{"formula": "YScAlN3", "sg": "Pmmm", "xc": "PET-OMat-S (machine-learned potential)", "remark": "doubtful: the cell and its end members may not have kept one structure", "excess enthalpy over a mechanical mixture of Pmmm YSc2N3 and Pmmm YAl2N3 [meV atom⁻¹]": 14.09}
{"formula": "wurtzite cadmium(II) sulfide", "xc": "HSE06@PBE", "calculated VBM–CBM gap [eV]": 1.98, "experimental value": "band gap 2.42 eV (wurtzite, at Γ)"}